Simulation summary

| Compound | Symmetry | System | Theory | Remark | Quadrupole coupling eQVzz/h of ¹¹⁵In [MHz] | Field-gradient asymmetry η | Net spin on the atom (in its Voronoi cell) [electrons] | Net s spin on the atom (in its PAW sphere) [electrons] | Net p spin on the atom (in its PAW sphere) [electrons] | Net d spin on the atom (in its PAW sphere) [electrons] |
|---|---|---|---|---|---|---|---|---|---|---|
| bixbyite indium oxide | Ia-3 | Mg_In–Ge_In pair, charge +1, spin 1/2, on the In site with 6 O at a mean 2.18 Å and the In site with 6 O at a mean 2.19 Å, about C1 symmetry, nucleus: In with 6 O at 2.16 to 2.32 Å, 2.32 Å from the atom with the most spin | HSE | a lower, rearranged state exists | 177 | 0.49 | -0.005 | -0.002 | -0.004 | -0.001 |